First-principles data

manganese(II) fluorosulfate (MnS2O6F2) [P-3], neutral S monovacancy (V_S), 33-atom supercell, elemental reference states
functional: HSE06
remark: doubtful: it includes the strain energy of another functional's geometry
energy of formation: 12.6 eV

C1 In2 Ni6 [Fm-3m], neutral In monovacancy (V_In), 36-atom supercell, elemental reference states
functional: TM
remark: doubtful: it includes the strain energy of another functional's geometry
energy of formation: 2.7 eV